Computed values

Within SevenNet-0 (machine-learned potential), ordered Mg0.25Zn0.75O (No. 221) is found to have a ΔE_f of -1.69 eV/atom.

Within DFT-PBEsol, HgGeO3 (No. 155) is found to have an a of 5.503 Å, a c-axis lattice parameter of 13.45 Å, a D_calc of 9.070 g cm⁻³, an average distance from each atom to its closest neighbor of 1.993 Å, a shortest Hg–neighbor distance in the first coordination shell of 2.195 Å and a first-shell Hg bond distance (max.) of 2.195 Å.

V2RuCoSi2 (R-3m) (-1.5% biaxial strain in the (0001) plane, other dimensions held) was studied in DFT (LDA), where its density of states N(E) averaged over approximately E_F ± 0.2 eV equals 0.929 states/eV per atom.

Sc5InAlN7 (Cm) was studied in PET-OMat-S (machine-learned potential) (remark: without LO-TO splitting), where its highest-frequency Γ mode without LO–TO splitting equals 642 cm^-1.

Within MACE-MPA-0 (machine-learned potential), rock-salt cadmium oxide is found to have a G_VRH of 42.14 GPa, a Young's modulus E in the Hill approximation of 113.5 GPa, a c11 of 179.0 GPa, a c12 of 94.88 GPa and a c44 of 42.18 GPa.

Within DFT-PBE, InAlNAs (No. 156) is found to have a V/N of 19.4 Å³ per atom.

Within PET-OMAD-S (machine-learned potential), Mg2SbSe2 (No. 194) (remark: doubtful: it includes the strain energy of another functional's geometry) is found to have a ΔE_f of -0.43 eV/atom.

GaSbSe2Te (R3m) was studied in PET-OMat-S+D3(BJ) (machine-learned potential), where its lowest zone-center optical phonon frequency (negative if imaginary) equals 43.36 cm^-1.